crystal & space group & case & method & remark & result \\
\hline
monoclinic Au2AgPdIn2 & C2, no. 5 & - & HSE & doubtful: the cells may differ in a second way, such as a distortion that only some of them made, so their differences needn't come from the stated change & mean density of states in a window of roughly ±0.2 eV centred on E_F 0.218 states/eV per atom \\
tetragonal V3AuCu & I4mm, no. 107 & - & PET-OMat-S (machine-learned potential) & - & softest optical mode frequency at q = 0 (negative if unstable) 109.6 cm⁻¹ \\
CsRbCaThSe4 & P2/m & - & r²SCAN & - & calculated bandgap energy 2.39 eV \\
orthorhombic Cs2H2FCl3 & Fmm2, no. 42 & +2.4% uniaxial strain along [100], other dimensions held & MN12-L & - & calculated lowest direct bandgap 4.034 eV \\
trigonal Ru3Rh2Pt & P3m1, no. 156 & - & r²SCAN & - & a 2.693 Å; c-axis length 13.26 Å; mass per unit volume 14.03 g/cm3; nearest-neighbor distance averaged over all atoms 2.652 Å \\
hexagonal W2Se3Te & P-6m2, no. 187 & - & TPSSh & - & calculated bandgap energy 1.13 eV \\
Ba2Ga4SeS3Te4 & Pm & - & PBE0 & doubtful: it includes the strain energy of another functional's geometry & mixing energy relative to BaGa2Se2Te2 and BaGa2S2Te2 in the Cccm structure -0.009 meV per atom \\
HfZr2TiO8 & Cmm2 & - & HSE & - & volume 12.1 Å³/atom \\
In3BN2P2 & P3m1 & - & AM05 & - & mean density of states in a window of roughly ±0.2 eV centred on E_F 0.101 states/eV per atom \\
orthorhombic TiPd martensite & - & -1.2% biaxial strain in the (100) plane & GGA-PBEsol & - & softest optical mode frequency at q = 0 (negative if unstable) 76.51 cm⁻¹ \\
rhombohedral Mg2Zn3S3Te2 & R3m, no. 160 & +1% uniaxial strain along [1-100] & PET-OMat-S (machine-learned potential) & - & strain energy 0.462 meV per atom; uniaxial tensile stress (negative in compression) 0.596 GPa \\
orthorhombic zirconium molybdate & Pmn21, no. 31 & +2% uniaxial strain along [001], other dimensions held & PET-MAD-S 1.6 (machine-learned potential) & - & strain energy 2.231 meV per atom; uniaxial tensile stress (negative in compression) 1.815 GPa \\
trigonal MgCd2F6 & P-31m, no. 162 & - & r²SCAN+rVV10 & - & volume 12.9 Å³/atom \\
GaHI & Immm & - & GGA-PBEsol & - & ε_s 18.4 \\
Heusler Co2FeSn & Fm-3m, no. 225 & - & SevenNet-0 (machine-learned potential) & - & bulk modulus B 192 GPa \\
Fe2InB2 & Cmmm & - & HSE & not the ground state & enthalpy of formation 0.14 eV per atom \\
tetragonal Ca2RhCuN & P4/mmm, no. 123 & - & HSE & - & mean density of states in a window of roughly ±0.2 eV centred on E_F 0.326 states/eV per atom; G_Hill 43.77 GPa; Hill Young's modulus E_H 110.8 GPa; elastic stiffness constant C11 125.8 GPa; elastic stiffness constant C12 21.01 GPa; elastic stiffness constant C13 40.81 GPa \\
cubic Hf3ZrCN3 & Pm-3m, no. 221 & +0.8% biaxial strain in the (110) plane & rMS-RPBEl & - & mean density of states in a window of roughly ±0.2 eV centred on E_F 0.275 states/eV per atom \\
trigonal Be2SrAs2 & P-3m1, no. 164 & - & HSE & - & calculated bandgap energy 1.15 eV \\
Ir6Zn3Al2Ga & Immm & +1.2% shear strain between [001] and [010] & HSE & - & mean density of states in a window of roughly ±0.4 eV centred on E_F 0.194 states/eV per atom; strain energy 0.838 meV per atom; shear stress τ 1.646 GPa \\
tetragonal VAu & P4/nmm, no. 129 & - & DFT-LDA & - & magnetic moment per atom 0.00 μB per atom \\
monoclinic CdSnGeZnO4 & Pm, no. 6 & +1.5% shear strain between [010] and [001] & HSE & - & calculated lowest direct bandgap 2.113 eV; strain energy 0.179 meV per atom; shear stress τ 0.261 GPa \\
rhombohedral AlB & R-3m, no. 166 & on the lattice of MgB & GGA-PBEsol & - & mean density of states in a window of roughly ±0.2 eV centred on E_F 0.222 states/eV per atom; mean carrier speed at the Fermi energy 12.33 10⁵ m/s \\
tetragonal Ti2CuAl8 & P4/mmm, no. 123 & - & PBEsol+SOC & - & mean density of states in a window of roughly ±0.4 eV centred on E_F 0.506 states/eV per atom \\